DFT results

Si adatom on bare GaN(10-10); transition-state theory on PBEsol with r2SCAN+rVV10's prefactor (remark: the same calculation in r2SCAN+rVV10 missed its lab check on barriers; the adatom is metastable, as it's lower once it enters or rearranges the surface); single-path hopping rate in the second most favourable direction at 25 °C 6.1e-20 s⁻¹; single-path hopping rate in the second most favourable direction at 100 °C 1.4e-13 s⁻¹; single-path hopping rate in the second most favourable direction at 250 °C 2.7e-06 s⁻¹; single-path hopping rate in the second most favourable direction at 400 °C 0.029 s⁻¹
pseudomorphic Ir on W(110); RPBE (remark: the same calculation in r2SCAN+rVV10 missed its lab check on wetting); differential formation energy per atom of monolayer 1, unstrained bulk metal reference (wetting if negative) -0.64 eV; differential formation energy per atom of monolayer 2 (reference: unstrained bulk metal) 0.55 eV; differential formation energy per atom of monolayer 3 (reference: unstrained bulk metal) 0.26 eV; surface energy change Δγ at 1 ML, with the film metal referenced to its bulk -1.41 J m⁻²; monolayer binding energy per adatom, relative to atoms in vacuum, for the first ML (> 0 if bound) 7.17 eV; energy per film atom to move the first monolayer from on top of the substrate to just below its top layer 0.71 eV
O_Ni in NiAl(100) (Al-terminated, site depth 1.4 Å), O relaxes off the site; r2SCAN+rVV10 on rescaled rev-vdW-DF2 geometries (remark: the same calculation in rev-vdW-DF2 missed its lab check on pure metals; the clean slab may be magnetic); substitution energy with O referenced to gas-phase H2O minus H2 and Ni to ferromagnetic bulk Ni -1.18 eV
Si(100)-(2×1), with one Cl on each dimer atom, reaction PH2(tBu) → PH(tBu)* + H* (opening one of the surface's Si-Si bonds; PH2(tBu) = (tert-butyl)phosphine), 1.18 nm² cell; HSE06-D3(BJ)//r2SCAN+rVV10 (remark: r2SCAN+rVV10 missed its lab check on barriers); transition-state energy relative to the adsorbed state 1.34 eV; ΔETS (vs. separated reactants) 1.02 eV
dititanium nitride (space group P42/mnm, #136), Ti vacancy hopping, self-diffusion, rich limits set by the pure elements or spontaneous vacancies, ignoring other compounds; RPBE on r2SCAN geometries (remark: the same calculation in r2SCAN missed its lab check; diffusion in real samples may be far faster); Ea for diffusion, equilibrium cv, Ti-rich 5.70 eV; Ea for diffusion, equilibrium cv, N-rich 3.93 eV
isolated slab with 5 metal-atom layers built from bulk P42/nmc HfO2 in the (101) orientation, indexed on a 3.6 × 3.6 × 5.2 Å cell, with 3 NH3 taken up on each face per 45 Å² cell; one-shot HSE06 on r2SCAN+rVV10 orbitals and geometries (remark: not checked against measurements; it may have no barrier to the lower form; sensitive to the arrangement of H; only metastable; the k-mesh can miss a band edge); mean electron affinity χ of the two faces, referenced to the bulk conduction band minimum -0.42 eV
amorphous In-Ga-Zn-O (In:Ga:Zn = 1:1:4), Ga atom (with a share of the trapped electrons; neighbours O at 1.98, 2.04, 2.06 and 2.09 Å; nearest metal Zn at 2.57 Å; 1.59 Å from the defect) at an O vacancy (charge 0; the missing O was bonded to 1 In, 1 Ga and 2 Zn; nearest metals Ga at 1.6 Å, Zn at 1.7 Å, In at 2.4 Å, Zn at 2.6 Å and Zn at 3.3 Å); HSE06 ΔSCF on r2SCAN geometries (remark: not checked against measurements; a learned potential made the glass); gallium 2p core-level binding energy minus its mean value in the film without defects -0.29 eV
electron-impact fragmentation of TiCl3(NH2) gas into the cation TiCl2(NH2)⁺ and the atomic anion Cl⁻; ωB97M-V//ωB97X-D3(BJ) (remark: not checked against measurements); reaction threshold energy from thermochemistry at 0 K 8.47 eV
α-aluminum oxide (space group R-3c, #167), C_O, charge -1, 1 unpaired electron, no free-carrier scattering, 1e20 defects/cm³, averaged over directions; HSE06 (partly with r2SCAN force constants) + T-matrix and Boltzmann transport (remark: the same calculation in r2SCAN missed its lab check on dopants that give free carriers; the defect's scattering is probably a little low; leaves out scattering by the defect's spin or reorientation); κ_lat(200 K) 64.8 W m⁻¹ K⁻¹; κ_lat(400 K) 24.4 W m⁻¹ K⁻¹; κ_lat(600 K) 15.7 W m⁻¹ K⁻¹
zinc blende Si0.5Ge0.5, V_Si–B_Ge, an ordered alloy, in its lowest form at each charge; r²SCAN (remark: not checked against measurements); lowest principal value of the force dipole tensor at defect charge q = 0 (positive when it dilates the crystal) -20.6 eV; intermediate principal elastic dipole component, charge 0 (sign convention: positive = expansive) -10.4 eV; maximum eigenvalue of the elastic dipole tensor Pij for q = 0 (positive = expansive) -4.2 eV
anatase titanium dioxide, V_Ti–V_O, charge -2, atom: O with 2 Ti at 1.82 Å, 2.0 Å from the defect; HSE06 ΔSCF on r2SCAN geometries (remark: such values missed their lab check; HSE06 may give another structure); O 1s core-level shift relative to the perfect crystal -0.65 eV
CH2CHCH2 adsorbed on the Mo(321) surface; optB88-vdW//rev-vdW-DF2 (remark: the same calculation in rev-vdW-DF2 missed its lab check); reaction energy of formation from gaseous CH4 and gaseous H2 1.06 eV
Pt(PF3)4 adsorbed on bare Cu(111), coverage 1.14 per nm², reacted: split into PtP4F11 (on Cu) and F (on Cu), 1 P-F bond opened; r2SCAN+rVV10 (remark: this method missed its lab check; other products may be lower); adsorption energy with surface reaction, referenced to the gas-phase molecule (exothermic negative) -1.28 eV
gas-phase dissociation La(tBu)Cl2 → La(tBu)Cl + Cl; PBE0-D3(BJ)//ωB97X-D3(BJ) (remark: not checked against measurements); 0 K bond dissociation energy 5.31 eV
single gas-phase pair of neutral Se and Hf atoms, lowest electronic state found, head-on collision, by centre-of-mass energy; scalar-relativistic LDA (remark: not checked against measurements); turning-point distance for a collision energy of 300 eV 0.900 Å; turning-point distance for a collision energy of 1000 eV 0.669 Å; turning-point distance for a collision energy of 3000 eV 0.4938 Å
Mo-site Sb in free-standing 2H-MoSe2 single layer; r2SCAN+rVV10 + SOC (remark: such values missed their lab check); (-/2-) CTL above the VBM 2.02 eV; (-/2-) CTL below the CBM -0.56 eV; CTL (-1/-2) w.r.t. vacuum -3.46 eV
β-Ga2O3(-201) slab in vacuum (6 cation layers, bulk space group C2/m), indexed on a 12.2 × 3.0 × 5.8 Å cell, 2×1 cell, with 2 HF taken up on each face per 45 Å² cell; r2SCAN+rVV10 (remark: not checked against measurements); ⟨M–F⟩ bond length of 2-coordinated surface F atoms 2.03 Å; average q_Bader of surface F bound to 2 cations -0.77 e; ⟨M–F⟩ bond length of 3-coordinated surface F atoms 2.09 Å; average q_Bader of surface F bound to 3 cations -0.78 e; ⟨M–O⟩ bond length of 3-coordinated surface O atoms 1.91 Å; average q_Bader of surface O bound to 3 cations -1.29 e
graphite(0001), one impact of a neutral 42 eV Ar atom, incident along the normal, aimed at a point 0.1 Å from the middle of the widest gap between the top atoms, on a line that passes 1.32 Å from C at the top and 1.36 Å from C at the top, slab at 0 K; r2SCAN molecular dynamics (remark: not checked against measurements; the total energy wasn't well conserved; one trajectory, not a mean); final kinetic energy of the scattered Ar atom 5.32 eV; fraction of incident energy retained by the reflected Ar 12.7 %
GaAs (space group F-43m), slip by 1/6[11-2] on (111), in the glide set, under 3% compressive strain along the plane's normal, counting the work against that constant stress; r²SCAN; modulus of the Burgers vector for this slip 2.314 Å
germanium, O_i–V_Ge, at the measured lattice, charge -1, spin 1/2, about Cs symmetry, nucleus: Ge with 4 Ge at 2.45 to 2.49 Å, 4.3 Å from the atom with the most spin; HSE06 (remark: probably depends on the cell's size; sensitive to the k-mesh; the isotropic part lacks core polarization); ⁷³Ge A-tensor principal component with the smallest absolute value -16.0 MHz; intermediate-magnitude principal value of the ⁷³Ge hyperfine tensor -16.5 MHz; ⁷³Ge principal hyperfine coupling constant (largest in magnitude) -21.3 MHz
SiHCl3 adsorbed on amorphous InGaZnO4 with 6.9 OH per nm², coverage 0.86 per nm², reacted: split into SiHCl2 (on O) and Cl (on Ga), 1 Si-Cl bond opened; ωB97M-V//r2SCAN+rVV10 (remark: not checked against measurements; one small patch, and a learned potential made the glass; the surface is metastable, as it has a lower form; other products may be lower); adsorption energy with surface reaction, referenced to the gas-phase molecule (exothermic negative) -2.28 eV
an O vacancy near the interface of amorphous Al2O3 on amorphous SiO2, 4.4 Å into the amorphous Al2O3 from interface 1, at a site bonded to 3 Al; HSE06 (remark: one site in one model; one charge is only metastable; the glass itself may hold the carrier; this method missed its lab check; includes rebonding); energy of the vertical -1 → 0 charge transition level measured from the valence band edge of amorphous Al2O3 4.04 eV; relaxation energy after the vertical transition from charge -1 to 0 1.41 eV; offset ΔQ of the potential energy minima in the configuration coordinate diagram, 0/-1 3.7 amu^½ Å
ordered Ga0.125Al0.875N (space group Cm, #8), Zn_i, an ordered alloy, with the pure elements as reservoirs; rev-vdW-DF2 with HSE06 band edges (remark: a lower state may be missing; not checked against measurements); defect formation enthalpy with the Fermi energy at midgap 5.98 eV; ground-state defect charge for EF − EV = Eg/2 2 e
CuAu-I Ga0.5Al0.5As, O_i, an ordered alloy; r²SCAN; nearest-neighbor O-Al distance (charge state 0) 1.71 Å; nearest-neighbor O-Al distance (charge state -2) 1.82 Å
excess Mg atom in non-crystalline MgSiO3, charge 0, mean over cells' lowest sites; DD-PBE0 on r2SCAN geometries (remark: not checked against measurements; a learned potential made the glass); solution energy (atomic Mg reference) -1.77 eV
single gas-phase pair of neutral V and Zn atoms, lowest electronic state found, head-on collision, by centre-of-mass energy; scalar-relativistic ωB97M-V (remark: not checked against measurements); turning-point distance for a collision energy of 1 eV 2.069 Å; turning-point distance for a collision energy of 3 eV 1.843 Å; turning-point distance for a collision energy of 10 eV 1.531 Å; turning-point distance for a collision energy of 30 eV 1.249 Å; turning-point distance for a collision energy of 100 eV 0.969 Å; turning-point distance for a collision energy of 300 eV 0.732 Å
α-cristobalite SiO2(101) with 4.9 single silanols per nm², band of the rock of CH3 bonded to C (mixed with the antisymmetric N-C stretch of CH3 bonded to N; the highest in wavenumber of 4 such; one mode per cell) at the reacting site after the step O-H* + Mo(NtBu)2(NMe2)2 → O-Mo(NtBu)2(NMe2)* + HNMe2, 1.6 nm² cell; rev-vdW-DF2 (remark: such values missed their lab check in r2SCAN+rVV10; the product may have lower forms); harmonic frequency 1143 1/cm
borosilicate glass with four B to 15 Si (modelled as Si30B8O72), reaction Si-O + HF → Si-F + H-O of one molecule with one Si-O bond, mean over 3 typical bonds; r2SCAN+rVV10 (remark: barely checked against measurements; the glass is a bond-switching model; probably about 0.2 eV too low, to judge by coupled cluster on molecules); energy of the transition state with respect to the separated reactants (free molecule and glass) 0.93 eV; E_act with respect to the molecule's most favorable state next to the bond 1.36 eV
the gas-phase dissociative ionization e⁻ + BCl(OH2) → BCl⁺ + H2O + 2 e⁻; CCSD(T)//ωB97X-D3(BJ) (remark: not checked against measurements); reaction threshold energy from thermochemistry at 0 K 10.08 eV
gas-phase dissociative ionization e⁻ + EtCHO → CH2CH2CHO + H⁺ + 2 e⁻, parent molecule: propanal; B2GP-PLYP-D3(BJ)//ωB97X-D3(BJ) (remark: this method's mean absolute error is over its lab check's limit); reaction threshold energy from thermochemistry at 0 K 17.80 eV
thermal ALD of MoSi2 on Si-terminated tetragonal MoSi2(112) from MoF6, then SiH4, then H2, doses: 10 Pa for 2 s then 100 Pa for 10 s then 100 Pa for 10 s, with 5 s purges; a mean-field microkinetic model on rev-vdW-DF2 (worse than guessing on published processes) (remark: this model missed its lab check; some by-products' volatility is assumed; saturation is unsure, as dense layers rebuild the surface; self-limited growth, off the film's composition); net Mo atom uptake per ALD cycle at 200 °C 0.91 atoms/nm²; net Si atom uptake per ALD cycle at 200 °C 0.27 atoms/nm²
3C-SiC (space group F-43m), interstitial W; HSE06; nearest-neighbor W-C distance (charge state +4) 1.82 Å; nearest-neighbor W-C distance (charge state +3) 1.91 Å; nearest-neighbor W-C distance (charge state +2) 1.83 Å; nearest-neighbor W-C distance (charge state +1) 1.81 Å; nearest-neighbor W-C distance (charge state 0) 1.81 Å